First-principles data

| Compound | Space group | Method | Remark | E − E(I4/mcm) [meV atom⁻¹] |
|---|---|---|---|---|
| SrNbO₃ | R3̄c | rSCAN | doubtful: it includes the strain energy of another functional's geometry | -0.010 |